Calculated properties

## chalcopyrite-type BeSiP2
r2SCAN+rVV10 results
modulus of elasticity in shear: 76 GPa
modulus of elasticity: 183 GPa

## Ta5As4 (tantalum arsenide) in I4/m, #87
r2SCAN+rVV10 results
D_calc: 12.13 g cm⁻³
decomposition energy (negative if stable): 0 meV/atom
E_coh per atom: 6.60 eV per atom
DOS at E_F: 0.29 per eV per atom

## Cu2ZnGeTeS3 in Cm, #8
HSE06 results
net magnetization: 0.00 μB/atom

## TaWSi4 (tantalum tungsten silicide) in P4/mmm, #123, (101) surface plane
r²SCAN results
surface energy γ: 2.25 J m⁻²